{"compound": "Cu2 Na1", "space_group": "Fd3̄m", "system": "Na-site Pb (Pb(Na)), substituted fraction x = 1/8", "method": "DFT (r2SCAN)", "remark": "doubtful", "substitution energy E_sub [eV]": -0.2}
{"compound": "Hf1 Se4 Ti1", "system": "Hf-site Zr (Zr(Hf)) in a sheet, substituted fraction x = 1/6", "method": "DFT (PBEsol)", "substitution energy E_sub [eV]": 0.0}
{"compound": "S3 Se1 Sn2", "space_group": "Imm2", "system": "S-site N (N(S)) (site 3 of 3), substituted fraction x = 1/12", "method": "r2SCAN+rVV10", "remark": "doubtful: it includes the strain energy of another functional's geometry", "substitution energy E_sub [eV]": 2.7}
{"compound": "Mo1 N2 Nb1", "space_group": "P6̄m2", "system": "Mo-site Mn (Mn(Mo)), substituted fraction x = 1/9", "method": "DFT (PBEsol)", "substitution energy E_sub [eV]": -0.6}
{"compound": "B1 Cu1 S2", "space_group": "I4̄2d", "system": "S-site I (I(S)), substituted fraction x = 1/16", "method": "PBE+D3", "remark": "doubtful: it includes the strain energy of another functional's geometry", "substitution energy E_sub [eV]": 3.4}
{"compound": "8H-ZnS", "space_group": "P63mc", "system": "Se substituting for S (site 1 of 4), 1 in 24", "method": "DFT (PBE)", "substitution energy E_sub [eV]": 0.3}
{"compound": "GeSb2Te4", "space_group": "R3m", "system": "P substituting for Te (next to 3 Sb), 1 in 16", "method": "DFT (PBE)", "substitution energy E_sub [eV]": 0.7}
{"compound": "Co1 Si1 Ti1", "space_group": "P31m", "system": "Si-site Ga (Ga(Si)) (next to 3 Co and 6 Ti), substituted fraction x = 1/9", "method": "DFT (r2SCAN)", "substitution energy E_sub [eV]": 1.1}
{"compound": "InGa2AsSb2", "space_group": "I-4m2", "system": "Sn substituting for In, 1 in 5", "method": "DFT (PBEsol)", "remark": "doubtful", "substitution energy E_sub [eV]": 0.2}
{"compound": "alpha-rubidium tetrafluoroaluminate", "space_group": "P4/mbm", "system": "Al-site Zn (Zn(Al)), substituted fraction x = 1/4", "method": "DFT-LDA", "substitution energy E_sub [eV]": 8.2}
{"compound": "Al2 Nb1 O8 Ta1", "space_group": "Cm", "system": "Al-site Zn (Zn(Al)) (site 1 of 2), substituted fraction x = 1/6", "method": "r2SCAN+D3(BJ)-ATM", "remark": "doubtful: it includes the strain energy of another functional's geometry", "substitution energy E_sub [eV]": 6.5}
{"compound": "Mo3 Se4 Te4 W1", "space_group": "P3m1", "system": "Te-site Sb (Sb(Te)) (site 2 of 4), substituted fraction x = 1/12", "method": "MACE-MPA-0 (machine-learned potential)", "remark": "doubtful: it includes the strain energy of another functional's geometry", "substitution energy E_sub [eV]": 0.9}
{"compound": "AlB3P2Sb2", "space_group": "Cmm2", "system": "Si substituting for P, 1 in 8", "method": "DFT (PBEsol)", "substitution energy E_sub [eV]": 0.5}
{"compound": "Ge1 Si1 Sn1", "space_group": "P3m1", "system": "Ge-site As (As(Ge)) (next to 1 Ge and 3 Sn), substituted fraction x = 1/8", "method": "DFT (r2SCAN)", "substitution energy E_sub [eV]": 0.2}
{"compound": "BaSrZr2O6", "space_group": "I-42m", "system": "Ta substituting for Zr, 1 in 8", "method": "MACE-MPA-0+D3(BJ) (machine-learned potential)", "substitution energy E_sub [eV]": 1.1}
{"compound": "cubic rhodium monosilicide", "space_group": "P2₁3", "system": "Si-site Ga (Ga(Si)), substituted fraction x = 1/16", "method": "PET-MAD-S 1.6 (machine-learned potential)", "substitution energy E_sub [eV]": 0.0}
{"compound": "Mg1 Se2 Zn1", "space_group": "P3m1", "system": "Zn-site Cd (Cd(Zn)), substituted fraction x = 1/9", "method": "DFT (PBEsol)", "substitution energy E_sub [eV]": 0.1}
{"compound": "S2 Sn1 Te2 Ti1", "space_group": "P3m1", "system": "Sn-site Bi (Bi(Sn)), substituted fraction x = 1/4", "method": "PBE+D3(BJ)", "substitution energy E_sub [eV]": 0.4}
{"compound": "Mo1 S4 Ta1", "space_group": "P6̄m2", "system": "S-site As (As(S)) (next to 3 Mo), substituted fraction x = 1/36", "method": "PBE+D3(BJ)", "substitution energy E_sub [eV]": 1.9}
{"compound": "MgZn2O3", "space_group": "P3m1", "system": "Al substituting for Zn (site 3 of 4), 1 in 12", "method": "PET-OMat-S (machine-learned potential)", "substitution energy E_sub [eV]": -2.7}
{"compound": "Li1 Na1 Nb2 O6", "space_group": "R3", "system": "Na-site Zn (Zn(Na)), substituted fraction x = 1/4", "method": "DFT (PBEsol)", "remark": "doubtful: it includes the strain energy of another functional's geometry", "substitution energy E_sub [eV]": 2.2}
{"compound": "Ga4Al4As3Sb5", "space_group": "P1", "system": "Sn substituting for Ga (site 1 of 4), 1 in 8", "method": "DFT (PBE)", "remark": "doubtful", "substitution energy E_sub [eV]": 0.7}
{"compound": "Ba2 O6 Sn1 Ti1", "space_group": "Fm3̄m", "system": "Sn-site In (In(Sn)), substituted fraction x = 1/4", "method": "DFT (PBEsol)", "remark": "doubtful: it includes the strain energy of another functional's geometry", "substitution energy E_sub [eV]": 1.8}
{"compound": "Ge2 S1 Se1", "space_group": "Pmn2₁", "system": "Ge-site Al (Al(Ge)) (next to 3 S), substituted fraction x = 1/16", "method": "DFT-LDA", "remark": "doubtful: it includes the strain energy of another functional's geometry", "substitution energy E_sub [eV]": -0.2}
{"compound": "Ga1 In3 Se2 Te2", "space_group": "P3m1", "system": "Se-site P (P(Se)) (next to 3 Ga), substituted fraction x = 1/8", "method": "DFT-LDA", "remark": "doubtful: it includes the strain energy of another functional's geometry", "substitution energy E_sub [eV]": 1.0}
{"compound": "anti-NiAs-type niobium(III) nitride", "system": "N-site S (S(N)), substituted fraction x = 1/18", "method": "DFT (PBEsol)", "substitution energy E_sub [eV]": 3.3}
{"compound": "CsOs2O6", "space_group": "I41/amd", "system": "Sr substituting for Cs, 1 in 4", "method": "DFT (PBEsol)", "remark": "doubtful: it includes the strain energy of another functional's geometry", "substitution energy E_sub [eV]": -1.4}
{"compound": "ZrMoS4", "space_group": "P-6m2", "system": "I substituting for S (next to 3 Zr), under -1.6% of biaxial strain in the (0001) plane, 1 in 16", "method": "MACE-MPA-0 (machine-learned potential)", "remark": "doubtful: it includes the strain energy of another functional's geometry", "substitution energy E_sub [eV]": 0.1}
{"compound": "GaB2As3", "space_group": "P3m1", "system": "C substituting for B (site 1 of 2), 1 in 8", "method": "DFT-LDA", "remark": "doubtful: it includes the strain energy of another functional's geometry", "substitution energy E_sub [eV]": 2.8}
{"compound": "β1-trinickel silicide", "system": "Ni-site Co (Co(Ni)), substituted fraction x = 1/24", "method": "DFT (PBEsol)", "substitution energy E_sub [eV]": 0.4}
{"compound": "Al2 Ga1 P3", "space_group": "P3m1", "system": "Al-site Pb (Pb(Al)) (site 2 of 2), substituted fraction x = 1/8", "method": "revPBE+D3", "remark": "doubtful: it includes the strain energy of another functional's geometry", "substitution energy E_sub [eV]": 2.5}
{"compound": "hexagonal trilithium phosphide", "space_group": "P6₃/mmc", "system": "P-site Se (Se(P)), substituted fraction x = 1/6", "method": "MACE-MPA-0 (machine-learned potential)", "substitution energy E_sub [eV]": -1.1}